First-principles data

ZrHfGe2O8 (space group I-4m2, tetragonal), biaxially strained by -1.5% in the (100) plane
functional: PET-OMat-S (machine-learned potential)
energy relative to the unstrained cell: 7.804 meV/atom
mean in-plane stress, positive in tension: -7.202 GPa

CdSiPBi (space group I2_12_12_1, orthorhombic), uniaxial strain ε = +1.2% along [010]
functional: AM05
energy relative to the unstrained cell: 0.550 meV/atom
uniaxial stress, positive in tension: 0.581 GPa

ZrFe4Au (space group F-43m), -1.5% biaxial strain in the (001) plane, other dimensions held
functional: EAM (force field)
energy relative to the unstrained cell: 9.011 meV/atom
mean in-plane stress, positive in tension: -7.355 GPa

ZrGe2O6 (space group P-31m), +6.75% shear strain between [11-20] and [0001]
functional: rigid-ion Morse (force field)
energy relative to the unstrained cell: 27.06 meV/atom
shear stress: 12.43 GPa

BiCuSeO (space group P4/nmm), +1.5% biaxial strain in the (001) plane, other dimensions held
functional: r2SCAN
energy relative to the unstrained cell: 5.139 meV/atom
mean in-plane stress, positive in tension: 3.047 GPa

Sn3CdO4 (space group Amm2, orthorhombic), +2% biaxial strain parallel to (001), zero out-of-plane strain
functional: vdW-DF2
energy relative to the unstrained cell: 5.947 meV/atom
mean in-plane stress, positive in tension: 2.184 GPa

FeSi-type RuSi (space group P213), +1.5% biaxial strain in the (001) plane
functional: PBEsol
energy relative to the unstrained cell: 5.456 meV/atom
mean in-plane stress, positive in tension: 4.487 GPa

TaTe4 (space group P4/mcc), +2.25% shear strain between [110] and [001]
functional: LDA
energy relative to the unstrained cell: 0.438 meV/atom
shear stress: 0.216 GPa

Sr2GeSe4 (space group Ama2), -2.25% biaxial strain in the (001) plane
functional: PET-OMAD-S (machine-learned potential)
energy relative to the unstrained cell: 4.160 meV/atom
mean in-plane stress, positive in tension: -1.077 GPa

InAlRaTe4 (space group I222, orthorhombic), uniaxial strain ε = -2.4% along [100]
functional: PBEsol
energy relative to the unstrained cell: 2.977 meV/atom
uniaxial stress, positive in tension: -1.083 GPa

HgCd3S2Te2 (space group P3m1, trigonal), uniaxial strain ε = -1% along [0001]
functional: r2SCAN+rVV10+SOC
energy relative to the unstrained cell: 0.536 meV/atom
uniaxial stress, positive in tension: -0.576 GPa

AlGa5N2P4 (space group P3m1, trigonal), biaxially strained by -1.6% in the (11-20) plane
functional: PBEsol
energy relative to the unstrained cell: 5.585 meV/atom
mean in-plane stress, positive in tension: -3.401 GPa

AlScN2 (space group I4_1/amd, tetragonal), biaxially strained by +1.5% in the (001) plane
functional: PBEsol
energy relative to the unstrained cell: 5.120 meV/atom
mean in-plane stress, positive in tension: 5.551 GPa

ZnCd2BeS4 (space group R3m, rhombohedral), +2.4% uniaxial deformation along [11-20], cell otherwise fixed
functional: PET-OMAD-S+D3(BJ) (machine-learned potential)
energy relative to the unstrained cell: 3.392 meV/atom
uniaxial stress, positive in tension: 2.255 GPa

CsAuCdSe2 (space group Cmme), +1.5% biaxial strain in the (001) plane
functional: WC
energy relative to the unstrained cell: 0.862 meV/atom
mean in-plane stress, positive in tension: 0.336 GPa

Zn2Hg2CdSe5 (space group I-4m2, tetragonal), biaxially strained by -2% in the (001) plane
functional: PBEsol
energy relative to the unstrained cell: 3.508 meV/atom
mean in-plane stress, positive in tension: -1.100 GPa